When ordered Hf<sub>0.5</sub>Ti<sub>0.5</sub>SeTe (Pm) ((100) biaxial strain, ε = +1%) is calculated with rVV10, the density of states N(E) averaged over approximately E<sub>F</sub> ± 0.2 eV is 0.361 states/eV per atom, the strain energy is 1.479 meV per atom and the half-trace of the in-plane stress tensor (compression negative) is 0.953 GPa. When Hf3C2N (I4/mmm) is calculated with HISS, the density of states N(E) averaged over approximately E<sub>F</sub> ± 0.2 eV is 0.147 states/eV per atom. When Sn3Ge4C (P3m1) (+1% uniaxial strain along [0001]) is calculated with r²SCAN (remark: doubtful), the density of states N(E) averaged over approximately E<sub>F</sub> ± 0.2 eV is 0.115 states/eV per atom. We ran r²SCAN+D3(BJ) on Sc<sub>2</sub>Rh<sub>6</sub>B (Fm-3m) and found that its density of states N(E) averaged over approximately E<sub>F</sub> ± 0.2 eV is 0.585 states/eV per atom.